At the r2SCAN+rVV10 level, Sc-doped rocksalt Zn0.67Mg0.33O with Sc on 4.17% of cation sites and charge-compensating cation vacancies on 2.08% (no applied stress, one SQS realization with cell contents Zn29Mg16Sc2O48) shows an effective CN of Zn of 5.9, a mean bond distance of Zn to its bonded neighbours of 2.122 Å, an effective CN of Mg of 6.0, a mean bond distance of Mg to its bonded neighbours of 2.105 Å, an effective CN of Sc of 5.9 and a mean bond distance of Sc to its bonded neighbours of 2.110 Å.

At the r2SCAN+rVV10 level, vacancy-compensated layered hexagonal ZnO (buckling fixed at zero, 4.17 cation% Na, 2.08% of O sites vacant) (no applied stress, one SQS realization with cell contents Zn46Na2O47) shows an effective CN of Zn of 4.4, a mean bond distance of Zn to its bonded neighbours of 2.020 Å, an effective CN of Na of 4.4, a mean bond distance of Na to its bonded neighbours of 2.221 Å, an effective CN of O of 4.4 and a mean bond distance of O to its bonded neighbours of 2.024 Å.

At the r2SCAN+rVV10 level, layered hexagonal (held flat) Zn0.67Mg0.33O with Se on 2.08% of the anion sites (stress-free, one quasi-random Zn32Mg16O47Se cell) shows an effective CN of Zn of 4.4, a mean bond distance of Zn to its bonded neighbours of 2.033 Å, an effective CN of Mg of 4.7, a mean bond distance of Mg to its bonded neighbours of 2.031 Å, an effective CN of O of 4.5 and a mean bond distance of O to its bonded neighbours of 2.031 Å.

At the r2SCAN+rVV10 level, monoclinic (P21/c) Hf0.5Zr0.5O2 with Zn on 6.25% of the cation sites and W on 6.25% of the cation sites (stress-free, one quasi-random Hf14Zr14Zn2W2O64 cell) shows an effective CN of Zn of 4.8, a mean bond distance of Zn to its bonded neighbours of 2.066 Å, an effective CN of Hf of 6.7, a mean bond distance of Hf to its bonded neighbours of 2.123 Å, an effective CN of Zr of 6.6 and a mean bond distance of Zr to its bonded neighbours of 2.134 Å.